compound; system; theory; remark; result
decomposition of surface-bound N2 to 2 surface-bound nitrogen atoms on the Ru(10-11) facet; -; harmonic transition-state theory on optB88-vdW//rev-vdW-DF2; the same calculation in rev-vdW-DF2 missed its lab check on barriers; "log10 of the forward rate constant in s⁻¹ at 200 °C 4.4; log10 of the forward rate constant in s⁻¹ at 300 °C 5.9; log10 of the forward rate constant in s⁻¹ at 400 °C 7.0; log₁₀(k_−1/s⁻¹), reverse step, per site with θ = 1 for each reacting adsorbate, T = 300 °C -6.5; log10 of the fraction of gas-phase collisions with the surface that lead to reaction at 300 °C -3.6"
BF* + H* -> HF* + B* step on the Rh(111) slab; -; harmonic transition-state theory on RPBE//rev-vdW-DF2; -; "log10 of the forward reaction rate per site in s⁻¹ at unit coverages and 200 °C -12.7; log10 of the forward reaction rate per site in s⁻¹ at unit coverages and 300 °C -8.1; log10 of the forward reaction rate per site in s⁻¹ at unit coverages and 400 °C -4.9; log₁₀(k_−1/s⁻¹), reverse step, per site with θ = 1 for each reacting adsorbate, T = 300 °C 8.6"
reaction Mo(PhEt)2* → Mo(cyclo[C(CHCH3)CHCHCHCHCH])(PhEt)* + H* on Mo(110); PhEt: ethylbenzene; harmonic transition-state theory on rev-vdW-DF2; this method missed its lab check on barriers; "log10 of the forward rate constant in s⁻¹ at 200 °C 10.6; log10 of the forward rate constant in s⁻¹ at 300 °C 11.1; log10 of the forward rate constant in s⁻¹ at 400 °C 11.5; log₁₀(k_−1/s⁻¹), reverse step, per site with θ = 1 for each reacting adsorbate, T = 300 °C -21.1; log10 of the fraction of gas-phase collisions with the surface that lead to reaction at 300 °C 0.0"
the reaction Ta(CH2)(CH3)2Cl2* → Ta(CH3)2Cl2* + CH2* on Si-terminated TaSi2(10-12); -; harmonic transition-state theory on rev-vdW-DF2; "this method missed its lab check on barriers; the barrier may be far too high, as the path may not begin at the reactant's lowest pose"; "log10 of the forward rate constant in s⁻¹ at 200 °C 2.5; log10 of the forward rate constant in s⁻¹ at 300 °C 4.2; log10 of the forward rate constant in s⁻¹ at 400 °C 5.5"
decomposition of adsorbed W(C2H5)F4 to adsorbed WF4 and adsorbed C2H5 on the W(110) surface; -; harmonic transition-state theory on RPBE//rev-vdW-DF2; -; "log10 of the forward rate constant in s⁻¹ at 200 °C 8.1; log10 of the forward rate constant in s⁻¹ at 300 °C 8.9; log10 of the forward rate constant in s⁻¹ at 400 °C 9.4; log₁₀(k_−1/s⁻¹), reverse step, per site with θ = 1 for each reacting adsorbate, T = 300 °C 2.5"
the reaction CH3OH* + F* → CH3O* + HF* on Ir(111) precovered with 11.6 F per nm²; 1.03 nm² cell; harmonic transition-state theory on rev-vdW-DF2; "this method missed its lab check on clean surfaces' barriers; only an estimate, as no saddle converged; may be too fast, as any rise to the separated fragments isn't counted"; "log10 of the forward reaction rate per site in s⁻¹ at unit coverages and 200 °C 8.9; log10 of the forward reaction rate per site in s⁻¹ at unit coverages and 300 °C 9.7; log10 of the forward reaction rate per site in s⁻¹ at unit coverages and 400 °C 10.2"
cleavage of hydrogen from surface-bound CH3CHCH, with CH2CHCH and H both staying adsorbed, on CoSi2(111) terminated by silicon; -; harmonic transition-state theory on rev-vdW-DF2; this method missed its lab check on barriers; "log10 of the forward rate constant in s⁻¹ at 200 °C 1.5; log10 of the forward rate constant in s⁻¹ at 300 °C 3.5; log10 of the forward rate constant in s⁻¹ at 400 °C 5.0; log₁₀(k_−1/s⁻¹), reverse step, per site with θ = 1 for each reacting adsorbate, T = 300 °C 5.1"
decomposition of HCHO* into CH2* and O* over the Mo/Si-terminated (110) facet of MoSi2 in its tetragonal phase; -; harmonic transition-state theory on rev-vdW-DF2; this method missed its lab check on barriers; "log10 of the forward rate constant in s⁻¹ at 200 °C 5.3; log10 of the forward rate constant in s⁻¹ at 300 °C 6.8; log10 of the forward rate constant in s⁻¹ at 400 °C 7.8; log₁₀(k_−1/s⁻¹), reverse step, per site with θ = 1 for each reacting adsorbate, T = 300 °C -1.6; log10 of the fraction of gas-phase collisions with the surface that lead to reaction at 300 °C 0.0"
reaction Ti(N(CH3)2)4* → Ti(N(CH3)2)3* + N(CH3)2* on Si-terminated C49-TiSi2(021) (axes a < c < b); -; harmonic transition-state theory on RPBE//rev-vdW-DF2; the reactant is unbound in this method, so this means little; "log10 of the forward rate constant in s⁻¹ at 200 °C 10.2; log10 of the forward rate constant in s⁻¹ at 300 °C 10.7; log10 of the forward rate constant in s⁻¹ at 400 °C 11.1"
reaction AlH(CH3)Cl(a) → Al(CH3)Cl(a) + H(a) on Al-terminated γ-TiAl(110); -; harmonic transition-state theory on r²SCAN+rVV10//rev-vdW-DF2; "the same calculation in rev-vdW-DF2 missed its lab check on barriers; the slab's lower magnetic state isn't used"; "log10 of the forward rate constant in s⁻¹ at 200 °C 13.0; log10 of the forward rate constant in s⁻¹ at 300 °C 13.1; log10 of the forward rate constant in s⁻¹ at 400 °C 13.1; log₁₀(k_−1/s⁻¹), reverse step, per site with θ = 1 for each reacting adsorbate, T = 300 °C 8.1; log10 of the fraction of gas-phase collisions with the surface that lead to reaction at 300 °C 0.0"
Ru(CH3CH(CH2)CH3)F4* → RuF4* + CH3CH(CH2)CH3* on the Al-terminated RuAl(100) surface; -; harmonic transition-state theory on rev-vdW-DF2; "this method missed its lab check on barriers; only an estimate, as no saddle converged"; "log10 of the forward rate constant in s⁻¹ at 200 °C -4.7; log10 of the forward rate constant in s⁻¹ at 300 °C -1.4; log10 of the forward rate constant in s⁻¹ at 400 °C 0.9; log₁₀(k_−1/s⁻¹), reverse step, per site with θ = 1 for each reacting adsorbate, T = 300 °C -4.9"
SiHI3_ads → SiI3_ads + H_ads step on the Ru/Si-terminated surface of CsCl-type RuSi(110); -; harmonic transition-state theory on r²SCAN+rVV10//rev-vdW-DF2; "the same calculation in rev-vdW-DF2 missed its lab check on barriers; the path may rise further; it probably has a faster way to split; only an estimate, as no saddle converged"; "log10 of the forward rate constant in s⁻¹ at 200 °C 10.1; log10 of the forward rate constant in s⁻¹ at 300 °C 10.6; log10 of the forward rate constant in s⁻¹ at 400 °C 10.9; log₁₀(k_−1/s⁻¹), reverse step, per site with θ = 1 for each reacting adsorbate, T = 300 °C -3.3; log10 of the fraction of gas-phase collisions with the surface that lead to reaction at 300 °C 0.0"